Computed values

Formula & Space group & System & Theory & Remark & Result \\
\hline
atomic Si adsorbed on Si-terminated IrSi(011) (axes b < a < c) precovered with 7.6 Si per nm² & - & 1.57 nm² cell & rev-vdW-DF2 & - & Bader net charge Q_ads 0.22 e; ΔΦ (after minus before adsorption) 0.10 eV; highest harmonic wavenumber of the adsorbate 301 cm^-1 \\
one P atom on free-standing monolayer 1H-WS2 with one S vacancy in the upper face & - & at the transition state for passing through & r2SCAN+rVV10 & bonds of the sheet break open; new bonds form within the sheet; a lower path may be missing & highest harmonic wavenumber of the guest with the sheet frozen 599 cm^-1; ω_harm of the guest (2nd highest mode, fixed sheet) 336 cm^-1; harmonic vib. freq. of the guest (3rd highest, fixed host) 239 cm^-1 \\
SiC & P63mc & V on Si's site at the threading edge (a-type) dislocation, 4H polytype, Burgers vector 1/3⟨11-20⟩, line along [0001], glide plane (1-100), lowest core structure found, one defect per 10.1 Å of line & HSE06 on r2SCAN geometries & the same calculation in r2SCAN missed its lab check in Si; may not be converged with the cell's size; a better reconstructed core would probably bind less & segregation energy to the dislocation with EF at VBM + 0.97 eV, sign chosen so that positive means attraction 2.31 eV; segregation energy to the dislocation with EF at VBM + 1.89 eV, sign chosen so that positive means attraction 2.76 eV \\
WN & Pm-3m & Hf on the W site & RPBE on r2SCAN geometries & not checked against measurements & dissolution energy of Hf with elemental bulk Hf and W as reference states -0.93 eV \\
clean (111) surface of Pd & - & reaction H2O → OH* + H* (dissociative adsorption), 1.05 nm² cell & transition-state theory on rev-vdW-DF2//r2SCAN+rVV10 & r2SCAN+rVV10 missed its lab check on barriers; its electronic state is in doubt & log10[k(300 °C)/s⁻¹], starting from the adsorbed state 3.9; log10[k(400 °C)/s⁻¹], starting from the adsorbed state 5.1 \\
(100) LiF surface & - & ligand transfer F* + Al(NMe2)3 → NMe2* + AlF(NMe2)2, which hands NMe2 to a top Li atom (originally bonded to 5 F), 1.18 nm² cell & rev-vdW-DF2//r2SCAN+rVV10 & not checked against measurements; a surface atom is also pulled from its site; the product has a lower form & E_rxn, isolated reactants to isolated products 2.57 eV; desorption energy of the product molecule 1.73 eV \\
strontium and molybdenum co-doped HfO2, monoclinic P21/c polymorph, 6.25% and 6.25% of cation sites respectively & - & stress-free, one quasi-random Hf28Sr2Mo2O64 cell & HSE & not checked against measurements & mean electronic dielectric constant 4.33 \\
third transition state in the aqueous cleavage of the Ge-Ge bond of Ge(GeH3)2(OH)-GeH3 (a cluster model of germanium) by water (helped by NH3) & - & 3 further explicit waters, etchant at 1 mol/L, associative path; at this point: H transfer & ωB97M-V/SMD//B3LYP-D4 & - & central Ge atomic charge (IAO) 0.89 e; partial charge on the leaving germanium from intrinsic atomic orbital analysis -0.07 e \\
(-111)-oriented monoclinic ZrO2 after surface hydroxylation (4.5 × 10¹⁴ OH/cm² in bridging sites) & - & Br atom (bonded to Hf, and to Zr of the surface; accepting an H bond from O; one of 2 alike) of intact adsorbed HfBr4, coverage 0.75 per nm² & HSE06 ΔSCF on r2SCAN+rVV10 geometries & its lab check passed, but had no case like this; a bond of the surface opens & Br 3d5/2 binding energy (referenced to the vacuum level of the adsorbate-free surface, calibrated to one measured line) 73.75 eV \\
Mo & Im-3m & pair of carbon and nitrogen interstitials, 108-site supercell, 2.51 Å apart, sharing 1 host neighbour, C beside 6 Mo, N beside 4 Mo & r²SCAN & - & excess relaxation volume of the pair over the two separated defects combined 0.0 Å³; largest displacement among the host lattice atoms 0.50 Å; partial charge on carbon from Bader analysis -1.43 e; d_min(C-Mo) 1.93 Å; partial charge on nitrogen from Bader analysis -1.46 e; d_min(N-Mo) 1.91 Å \\
Ta-doped MgZnO2 (Pmc2₁), 6.25% Ta_Mg, 1.3×10²¹ cm⁻³ & - & ordered alloy, periodic array of neutral dopants, at the undoped r2SCAN lattice, site symmetry 1, no spin-orbit coupling & LAK on r2SCAN geometries & not checked against measurements; another form is close in energy, and other methods may prefer it & energy shift on doping of the lowest component of the split conduction band minimum -0.931 eV; Bloch spectral weight of the lowest-lying level of the split CB edge 42 %; shift of the second-lowest split CBM level upon doping 0.489 eV; unfolding weight of the second CBM sublevel in order of increasing energy 52 % \\
zinc-blende GaAs & F-43m & As on Ga's site next to Te on As's site, charge 0, spin 1/2, about C3v symmetry, nucleus: As with 4 Ga at 2.45 to 2.46 Å, 6.15 Å from the atom with the most spin, mean of 6 alike & HSE & - & spin-up minus spin-down electron count in the atom's Voronoi cell 0.006 electrons; l = 0 projected spin population in the atom's PAW sphere 0.002 electrons; l = 1 component of the spin population in the atom's PAW sphere 0.001 electrons \\
zincblende SiGe & - & Cd on the Si site, an ordered alloy, charge -1, spin 1/2, about Cs symmetry, nucleus: Si with 4 Ge at 2.40 Å, 5.95 Å from the atom with the most spin, mean of 2 alike & HSE & sensitive to the k-mesh; the isotropic part lacks core polarization & smallest-magnitude principal value of the ²⁹Si hyperfine tensor -5.29 MHz; intermediate-magnitude principal value of the ²⁹Si hyperfine tensor -5.67 MHz; ²⁹Si HF tensor principal value Aii (largest in magnitude) -12.2 MHz \\
Hf(CH3O)(CH3)* → Hf(CH3)* + CH3O* on the Si-terminated HfSi(210) surface (b < c < a) & - & - & optB88-vdW//rev-vdW-DF2 & this method puts whole depositions too far uphill & ΔEr (each adsorbed species calculated separately) 1.01 eV \\
AlN(0001) with co-adsorbed H on surrounding sites & - & reaction Cl* + H* → HCl(g) (recombinative desorption) at two neighbouring top atoms (Al-Cl and Al-H), H on three top atoms in four, 1.00 nm² cell & rev-vdW-DF2//r2SCAN+rVV10 & not checked against measurements & reaction energy to the separated products 3.96 eV \\
gas-phase ligand exchange between Ga(CH3)3 and GeH4 to form GaH(CH3)2 and GeH3CH3 & - & - & transition-state theory with Eckart tunneling on ωB97M-V//ωB97X-D3(BJ) & not checked against measurements & log10 of the per-collision reaction probability at 100 °C in the high-pressure limit -23.9; log10 of the per-collision reaction probability at 200 °C in the high-pressure limit -19.8; log10 of the per-collision reaction probability at 300 °C in the high-pressure limit -17.1; log10 of the per-collision reaction probability at 400 °C in the high-pressure limit -15.1 \\
otherwise H-terminated diamond(001)-(2×1) surface & - & reaction C2H4(g) → C2H4* (addition to dangling bonds; one C atom bonds to each site) at the two atoms of one dimer (bare C and bare C), 1.01 nm² cell & HSE06-D3(BJ)//r2SCAN+rVV10 & not checked against measurements & energy of adsorption before reaction, with negative values for bound states -0.23 eV; overall reaction energy, from the separated reactants to the product -3.39 eV \\
HfZrO4 & Pc & Ta on the Hf site complexed with the O self-interstitial, an ordered alloy, in its lowest form at each charge & DD-r2SCAN & not checked against measurements & E(+/-) - E_VBM 2.43 eV; pressure derivative of the (+1/-1) level position above the valence-band maximum -2 meV/GPa; pressure coefficient of the (+1/-1) transition level relative to the conduction band, as depth below the CBM 15 meV/GPa \\
bare Co(0001) slab & - & Hf atom (bonded to 4 Br, and to 3 Co of the surface) of intact adsorbed HfBr4, coverage 1.19 per nm² & PBEsol ΔSCF on r2SCAN+rVV10 geometries & its lab check passed, but had no case like this; its calibration, in a metal, may not carry over; about the mean of a spin-split line; less sure for a transition metal in a compound & binding energy of the Hf 4f7/2 photoemission line (zero at the Fermi level, calibrated using one measured line) 15.42 eV \\
SiHMe3 adsorbed on bare wurtzite ZnO(10-10) & - & coverage 0.75 per nm², intact & r2SCAN+rVV10 & not checked against measurements; at best metastable, as a reacted form is lower in r2SCAN+rVV10 & adsorption energy (negative if bound) -0.95 eV \\
the gas-phase abstraction Pt(MeCp)(CH3)3 + Br → Pt(cyclo[C(CH2)CHCHCHCH])(CH3)3 + HBr & - & - & r2SCAN-D4//ωB97X-D3(BJ) & the same calculation in ωB97M-V missed its lab check on activation energies; the saddle lies below the separated products & 298 K activation enthalpy for the doublet channel measured from the separated-reactant asymptote -33.1 kJ mol⁻¹ \\
Ge vacancy with added 2 H near the interface of pseudomorphic Si0.5Ge0.5 on Si(001) & - & 3.5 Å into the Si0.5Ge0.5 from interface 1 & HSE & one site in one model & spin-only total magnetic moment of the supercell, charge state -1 1 μB; largest Hirshfeld atomic magnetic moment, on Ge, in charge state -1 0.19 μB \\
N on O's site near the interface of amorphous SiO2 on amorphous InGaZnO4 & - & 1.3 Å into the amorphous SiO2 from interface 1, at a site bonded to 2 Si + 1 Zn & HISS & one site in one model; shallow levels aren't counted & most stable defect charge state with the Fermi energy at the amorphous InGaZnO4 valence-band edge 1 e; q(EF = E_CBM), a-InGaZnO4 -1 e \\
m-HfO2 & - & Nb on the Hf site complexed with the N interstitial, charge -1, spin 1/2, about C1 symmetry, nucleus: Nb with 7 O at 2.00 to 2.33 Å and 1 N at 2.10 Å, part of the defect and with the most spin & PBEsol on HSE06 geometries & not checked against measurements; this charge is never the stable one & ⁹³Nb quadrupolar coupling constant (CQ) 64.1 MHz \\
the product complex of the gas-phase ligand exchange HfF4 + SiH2I2 → HfF3I + SiH2FI & - & singlet & PW6B95-D3(BJ)//ωB97X-D3(BJ) & not checked against measurements & enthalpy relative to the separated reactants at 298 K -51.8 kJ mol⁻¹ \\
the reaction Ru(dmbd)(CO)3* + O* → Ru(dmbd)(CO)2* + CO2* on Ru(10-15) precovered with 5.9 O per nm² & - & 1.69 nm² cell, dmbd: 2,3-dimethylbutadiene & harmonic transition-state theory on r2SCAN+rVV10//rev-vdW-DF2 & the same calculation in rev-vdW-DF2 missed its lab check on clean surfaces' barriers; the layer rearranges into a higher form than its reference, and a lower one may exist; the search may have missed a lower arrangement of the layer; may be too fast, as any rise to the separated fragments isn't counted & log10(kf/s⁻¹) at 200 °C, per site at unit coverages 0.8; log10(kf/s⁻¹) at 300 °C, per site at unit coverages 2.9; log10(kf/s⁻¹) at 400 °C, per site at unit coverages 4.4 \\
amorphous In-Ga-Zn oxide (In:Ga:Zn = 2:3:1) & - & O atom (bonded to 3 Ga; 3.51 Å from the defect) at an O vacancy (charge 0; the missing O was bonded to 1 In and 2 Ga; nearest metals Ga at 1.5 Å, In at 1.9 Å, Ga at 2.4 Å, Ga at 3.3 Å and Ga at 3.7 Å) & r²SCAN & not checked against measurements; a learned potential made the glass; with the core hole its sign may differ & ΔEB(O 1s, initial state) with respect to the pristine-film O average 0.51 eV; initial-state oxygen 1s core-electron binding energy minus that of the same atom without the defect -0.04 eV \\
amorphous Ga-Zn oxide (Ga:Zn = 1:5) & - & Zn atom (bonded to 4 O; 3.50 Å from the defect) at interstitial H (charge +1; as a hydroxyl; nearest metals Zn at 2.3 Å, Zn at 2.5 Å, Zn at 2.5 Å, Zn at 2.6 Å and Zn at 2.7 Å) & r²SCAN & not checked against measurements; a learned potential made the glass; without the cell's charged background, about 0.2 eV higher per unit of positive charge; with the core hole its sign may differ & ΔEB(Zn 1s, initial state) with respect to the pristine-film Zn average -0.29 eV; initial-state zinc 1s core-electron binding energy minus that of the same atom without the defect 0.07 eV \\
ligand stripping of Mo(N(CH3)2)2* to the mono-ligated Mo(N(CH3)2)* with N(CH3)2* left adsorbed on Si-terminated Mo5Si3(110) & - & - & optB88-vdW//rev-vdW-DF2 & the same calculation in rev-vdW-DF2 missed its lab check & ETS − EIS, with the adsorbed reactant as initial state 0.47 eV \\
diffusion of the pair of substitutional S and a vacancy on Si sites along the (113) twin boundary in C54 TiSi2 & - & with a the shortest axis and c the longest & GGA-PBEsol & not checked against measurements & point-defect segregation energy from bulk TiSi2 (negative if exothermic) -1.83 eV \\
bare Ir(111) slab & - & surface Ir atom (bonded to 9 Ir, and to C of the adsorbate; 0.1 Å above the adsorbate-free surface's top heavy atom) beside the adsorbed product of the step OMe* → H2C=O* + H* (earlier: OMe is adsorbed alone), coverage 0.98 per nm² & r2SCAN on r2SCAN+rVV10 geometries & the product may have lower forms & Bader atomic charge q(Ir) in the electronic ground state 0.05 e; Bader charge of Ir with the core hole (hole charge included) -0.12 e \\
bare Ag(111) & - & ordered monolayer of the phosphonic acid C2H7O3P (R-PO(OH)2 → RPO3H* + ½ H2, R = ethyl), 4.63 molecules per nm², 1 per cell & BEEF-vdW on rev-vdW-DF2 geometries & this kind of calculation missed its lab check; such changes were mostly too negative & coating-induced work function change -0.61 eV \\